Task: estimate the PBE result for a (110)-oriented surface of cubic Li2RhGa (F-43m) (8.4 Å thick film).
Answer: density of states within about 0.2 eV of the Fermi level 0.430 states/eV per atom

Q: What does LDA give for the (010) surface of Ni2GeSi (P21/m) (3.4 Å film)?
A: The density of states within about 0.2 eV of the Fermi level is 0.635 states/eV per atom.